First-principles data

Q: What does hybrid DFT (HSE06) give for Zn3TeSe2 [P3m1]?
A: The calculated minimum direct band gap is 1.56 eV.

Q: What does hybrid DFT (HSE06) give for wurtsalt ZnZrN2?
A: The calculated minimum direct band gap is 3.94 eV.

Task: estimate the r2SCAN+rVV10 result for BaMg2P2 [P-3m1].
Answer: calculated minimum direct band gap 2.07 eV

Q: What does hybrid DFT (HSE06) give for CsCaP [P63/mmc]?
A: The calculated minimum direct band gap is 1.07 eV.

Q: What does DFT-PBE give for SrAlBS4 [P4/nbm]?
A: The calculated minimum direct band gap is 3.07 eV.

Q: What does hybrid DFT (HSE06) give for PbZrSi2O8 [I-4]?
A: The calculated minimum direct band gap is 3.05 eV.

Task: estimate the hybrid DFT (HSE06) result for LiSbTeO6 [R3].
Answer: calculated minimum direct band gap 2.96 eV

Q: What does DFT (r2SCAN) give for Ba4Al2Zr2O11 [P63/mmc]?
A: The calculated minimum direct band gap is 2.27 eV.

Q: What does DFT (r2SCAN) give for Be2PO3(BO3) [P21]?
A: The calculated minimum direct band gap is 6.74 eV.

Q: What does hybrid DFT (HSE06) give for ordered CsSe0.5S0.5 [Imm2]?
A: The calculated minimum direct band gap is 2.73 eV.

Task: estimate the r2SCAN+rVV10 result for Mn2SCl2 [P-3m1].
Answer: calculated minimum direct band gap 2.61 eV

Q: What does DFT (r2SCAN) give for Ca2La2SnO7 [P21]?
A: The calculated minimum direct band gap is 4.41 eV.

Q: What does hybrid DFT (HSE06) give for Rb2TeF6 [Fm-3m]?
A: The calculated minimum direct band gap is 5.43 eV.

Q: What does hybrid DFT (HSE06) give for TlBiF8 [P-1]?
A: The calculated minimum direct band gap is 3.92 eV.

Q: What does r2SCAN+rVV10 give for AuI [P42/ncm]?
A: The calculated minimum direct band gap is 2.00 eV.

Task: estimate the hybrid DFT (HSE06) result for CoAl3O6 [Pc].
Answer: calculated minimum direct band gap 4.16 eV